Computed values

With GGA-PBEsol, we obtain for Pd3Ag2Sb (P2/m) a volume of 16.2 Å^3/atom.